Simulation summary

Within PBEsol, SbIn3Se6 in P2_1/m (with the lattice vectors of SbIn3S6) is found to have a reciprocal of the direction-averaged inverse hole effective mass of 1.025 m_e.
Ni8Sb2P in C2/m was studied in r²SCAN, where its formation energy from the elements equals -0.20 eV/atom.